DFT results

With r2SCAN+D3(BJ), we obtain for a two-dimensional crystal of alpha-titanium trichloride (1 ML) (remark: doubtful: the cells may be in different spin or electronic states, so their differences needn't come from the stated change) a mean distance to the nearest neighbour of 2.419 Å and a lattice constant a of 6.109 Å.